Calculated properties

cubic HfC [Fm-3m, #225], vacancy-mediated Rh diffusion, substitutional on the Hf site, paired with a Hf vacancy, chemical potentials limited by the elemental phases or spontaneous vacancy formation, competing compounds neglected | optB86b-vdW on r²SCAN geometries (remark: the same calculation in r2SCAN missed its lab check; a lower path may be missing; diffusion in real samples may be far faster) | diffusion activation energy at the equilibrium vacancy concentration under Hf-rich conditions 11.46 eV | diffusion activation energy at the equilibrium vacancy concentration under C-rich conditions 10.04 eV
orthorhombic RhSi [Pnma, #62], vacancy-mediated Ni diffusion, at a Si lattice site with a paired Si vacancy, cell axes ordered b < a < c, rich limits bounded by the pure elements or by spontaneously forming vacancies, no competing compounds included | RPBE on r²SCAN geometries (remark: the same calculation in r2SCAN missed its lab check; diffusion in real samples may be far faster) | diffusion activation energy at the equilibrium vacancy concentration under Rh-rich conditions 1.44 eV | diffusion activation energy at the equilibrium vacancy concentration under Si-rich conditions 3.02 eV
tetragonal TaTiN2 [I4_1/amd, #141], vacancy-mediated Ag diffusion, alloy with ordered site occupancy, diffusing atom at a N lattice site, forming a pair with a missing N atom | RPBE on r²SCAN geometries (remark: the same calculation in r2SCAN missed its lab check; diffusion in real samples may be far faster) | diffusion activation energy at the equilibrium vacancy concentration, N2 reference 3.57 eV
cubic ZrN [Fm-3m, #225], vacancy-mediated Os diffusion, substitutional on the Zr site, paired with a Zr vacancy, chemical potentials limited by the elemental phases or spontaneous vacancy formation, competing compounds neglected | RPBE on r²SCAN geometries (remark: the same calculation in r2SCAN missed its lab check; a structure wasn't relaxed in its final electronic state; diffusion in real samples may be far faster) | diffusion activation energy at the equilibrium vacancy concentration under Zr-rich conditions 4.16 eV | diffusion activation energy at the equilibrium vacancy concentration under N-rich conditions 2.19 eV
tetragonal Al3Ru2 [I4/mmm, #139], vacancy-mediated Li diffusion, substitutional on the Al site, paired with an Al vacancy, chemical potentials limited by the elemental phases or spontaneous vacancy formation, competing compounds neglected | optB86b-vdW on r²SCAN geometries (remark: the same calculation in r2SCAN missed its lab check; an upper bound; diffusion in real samples may be far faster) | diffusion activation energy at the equilibrium vacancy concentration under Ru-rich conditions 2.73 eV | diffusion activation energy at the equilibrium vacancy concentration under Al-rich conditions 3.84 eV
tetragonal Nb4N3 [I4/mmm, #139], vacancy-mediated Ge diffusion, substitutional on the Nb site, paired with a Nb vacancy, chemical potentials limited by the elemental phases or spontaneous vacancy formation, competing compounds neglected | PBEsol on r²SCAN geometries (remark: the same calculation in r2SCAN missed its lab check; diffusion in real samples may be far faster) | diffusion activation energy at the equilibrium vacancy concentration under Nb-rich conditions 5.28 eV | diffusion activation energy at the equilibrium vacancy concentration under N-rich conditions 3.25 eV
cubic Au [Fm-3m, #225], vacancy-mediated Li diffusion, on the Au sublattice, in a pair with one Au vacancy | RPBE on r²SCAN geometries (remark: the same calculation in r2SCAN missed its lab check on differences between solutes) | intrinsic diffusion activation energy (equilibrium vacancies) 0.80 eV | Ea for diffusion at constant cv 0.52 eV
hexagonal NbN [P-6m2, #187], vacancy-mediated Sn diffusion, substitutional on the Nb site, paired with a Nb vacancy, chemical potentials limited by the elemental phases or spontaneous vacancy formation, competing compounds neglected | PBEsol on r²SCAN geometries (remark: the same calculation in r2SCAN missed its lab check; diffusion in real samples may be far faster) | diffusion activation energy at the equilibrium vacancy concentration under Nb-rich conditions 6.58 eV | diffusion activation energy at the equilibrium vacancy concentration under N-rich conditions 3.92 eV
cubic TiRu [Pm-3m, #221], vacancy-mediated Mg diffusion, substitutional on the Ti site, paired with a Ti vacancy, chemical potentials limited by the elemental phases or spontaneous vacancy formation, competing compounds neglected | RPBE on r²SCAN geometries (remark: the same calculation in r2SCAN missed its lab check; may not be converged with the cell's size; an upper bound; diffusion in real samples may be far faster) | diffusion activation energy at the equilibrium vacancy concentration under Ru-rich conditions 4.60 eV | diffusion activation energy at the equilibrium vacancy concentration under Ti-rich conditions 6.08 eV
hexagonal Os [P6_3/mmc, #194], vacancy-mediated Pd diffusion, on the Os sublattice, in a pair with one Os vacancy | optB86b-vdW on r²SCAN geometries (remark: the same calculation in r2SCAN missed its lab check on differences between solutes) | intrinsic diffusion activation energy (equilibrium vacancies) 6.01 eV | Ea for diffusion at constant cv 2.71 eV
cubic Ni3Si [Pm-3m, #221], vacancy-mediated Mn diffusion, substitutional on the Ni site, paired with a Ni vacancy, chemical potentials limited by the elemental phases or spontaneous vacancy formation, competing compounds neglected | RPBE on r²SCAN geometries (remark: the same calculation in r2SCAN missed its lab check; an upper bound; diffusion in real samples may be far faster) | diffusion activation energy at the equilibrium vacancy concentration under Ni-rich conditions 2.33 eV | diffusion activation energy at the equilibrium vacancy concentration under Si-rich conditions 1.76 eV
cubic Nb [Im-3m, #229], vacancy-mediated Os diffusion, on the Nb sublattice, in a pair with one Nb vacancy | PBEsol on r²SCAN geometries (remark: the same calculation in r2SCAN missed its lab check on differences between solutes) | intrinsic diffusion activation energy (equilibrium vacancies) 4.70 eV | Ea for diffusion at constant cv 1.84 eV
orthorhombic TiSi2 [Cmcm, #63], vacancy-mediated W diffusion, Ti-site substitution plus Ti vacancy, a < c < b cell convention, element-rich limits at the elemental phases or spontaneous vacancy onset, ignoring other compounds | PBEsol on r²SCAN geometries (remark: the same calculation in r2SCAN missed its lab check; an upper bound; diffusion in real samples may be far faster) | diffusion activation energy at the equilibrium vacancy concentration under Ti-rich conditions 8.30 eV | diffusion activation energy at the equilibrium vacancy concentration under Si-rich conditions 6.29 eV
hexagonal NbSi2 [P6_222, #180], vacancy-mediated Ge diffusion, substitutional on the Si site, paired with a Si vacancy, chemical potentials limited by the elemental phases or spontaneous vacancy formation, competing compounds neglected | PBEsol on r²SCAN geometries (remark: the same calculation in r2SCAN missed its lab check; diffusion in real samples may be far faster) | diffusion activation energy at the equilibrium vacancy concentration under Nb-rich conditions 2.45 eV | diffusion activation energy at the equilibrium vacancy concentration under Si-rich conditions 3.44 eV
orthorhombic TiSi [Pnma, #62], vacancy-mediated Os diffusion, substituting for Ti, with an Ti vacancy partner, cell setting b < c < a, rich conditions bounded by the elemental phases or by spontaneous vacancy formation, other compounds neglected | DFT (r2SCAN) (remark: this method missed its lab check; diffusion in real samples may be far faster) | diffusion activation energy at the equilibrium vacancy concentration under Ti-rich conditions 6.18 eV | diffusion activation energy at the equilibrium vacancy concentration under Si-rich conditions 4.57 eV
ZrSi2 [Cmcm], W migration by the vacancy mechanism, on Zr's site, paired with a vacancy of Zr, axes c < a < b, rich limits set by the pure elements or spontaneous vacancies, ignoring other compounds | RPBE on r²SCAN geometries (remark: the same calculation in r2SCAN missed its lab check; an upper bound; diffusion in real samples may be far faster) | diffusion activation energy at the equilibrium vacancy concentration under Zr-rich conditions 7.16 eV | diffusion activation energy at the equilibrium vacancy concentration under Si-rich conditions 5.50 eV